Calculated properties

Within r2SCAN+rVV10 with HSE06 band edges, WSe2 monolayer in contact with ZrSiTe (remark: this method failed a lab check: a barrier's change between two contacts, against spectra) is found to have an n-SBH of 1.42 eV and a p-SBH of 0.332 eV.
Within DFT-r2SCAN, the strontium sulfide SrS3 [Aea2, no. 41] is found to have an E_form of -1.20 eV per atom.
Within r2SCAN+rVV10, trigonal SnS2(0001) on a trigonal CaMg2Bi2(0001) substrate is found to have a work of separation of 0.483 J m⁻², a shortest nearest-neighbor distance across the interface of 2.59 Å and an interface dipole potential step ΔV of 1.23 eV.
cubic ZnS(110)/cubic InAs(110) was studied in r2SCAN+rVV10 with HSE06 band edges, where its valence band step from InAs to ZnS equals -1.43 eV and its conduction band step from InAs to ZnS equals 1.69 eV.